DFT results

GFN1-xTB (tight binding) gives TaNbW₂S₈ [Cmmm] (+4.5% [001]/[100] shear strain) a density of electronic states g(E) within roughly 0.4 eV on either side of the Fermi level of 0.645 states/eV per atom, a ΔE vs. the undeformed cell of 8.437 meV per atom and a τ of 3.168 GPa.